Formula, Space group, Method, Result
ordered PtIn₀.₅Al₀.₅, Pmmm, r²SCAN, mean net atomic charge of Pt from Bader analysis -1.49 e; mean net atomic charge of In from Bader analysis 0.75 e; mean net atomic charge of Al from Bader analysis 2.23 e
BiZn₂Sr₅, I4/mcm, r²SCAN, mean net atomic charge of Sr from Bader analysis 1.17 e; mean net atomic charge of Zn from Bader analysis -1.72 e; mean net atomic charge of Bi from Bader analysis -2.31 e
Cr₅Se₈, P3̄m1, r²SCAN, mean net atomic charge of Cr from Bader analysis 1.23 e; mean net atomic charge of Se from Bader analysis -0.77 e
Bi₂ZnMgBa, P3m1, r2SCAN+rVV10, mean net atomic charge of Ba from Bader analysis 1.28 e; mean net atomic charge of Mg from Bader analysis 1.54 e; mean net atomic charge of Zn from Bader analysis 0.24 e; mean net atomic charge of Bi from Bader analysis -1.53 e
C4H12CuN2O4, P21/c, r2SCAN+rVV10, mean net atomic charge of N from Bader analysis -1.20 e; mean net atomic charge of H from Bader analysis 0.25 e; mean net atomic charge of Cu from Bader analysis 1.13 e; mean net atomic charge of C from Bader analysis 0.81 e; mean net atomic charge of O from Bader analysis -1.26 e
rhodium diantimonide, Pnnm, r²SCAN, mean net atomic charge of Rh from Bader analysis -0.58 e; mean net atomic charge of Sb from Bader analysis 0.29 e
Zn₁₂Pt₇, Pbam, r²SCAN, mean net atomic charge of Pt from Bader analysis -0.89 e; mean net atomic charge of Zn from Bader analysis 0.52 e
Rh₂La₂Sr, C2/m, r²SCAN, mean net atomic charge of Sr from Bader analysis 1.17 e; mean net atomic charge of La from Bader analysis 1.18 e; mean net atomic charge of Rh from Bader analysis -1.76 e
ThBeN₂, Cmcm, r²SCAN, mean net atomic charge of Be from Bader analysis 1.70 e; mean net atomic charge of Th from Bader analysis 2.43 e; mean net atomic charge of N from Bader analysis -2.07 e
NiMgLa₂O₆, C2/m, r2SCAN+U, mean net atomic charge of La from Bader analysis 2.15 e; mean net atomic charge of Mg from Bader analysis 1.75 e; mean net atomic charge of Ni from Bader analysis 1.56 e; mean net atomic charge of O from Bader analysis -1.27 e
C18H24CuN2O12, P-1, r2SCAN+rVV10, mean net atomic charge of N from Bader analysis -1.38 e; mean net atomic charge of H from Bader analysis 0.33 e; mean net atomic charge of Cu from Bader analysis 1.28 e; mean net atomic charge of C from Bader analysis 0.48 e; mean net atomic charge of O from Bader analysis -1.26 e
NbPS₆, I4₁/acd, r2SCAN+rVV10, mean net atomic charge of Nb from Bader analysis 1.96 e; mean net atomic charge of P from Bader analysis 1.65 e; mean net atomic charge of S from Bader analysis -0.60 e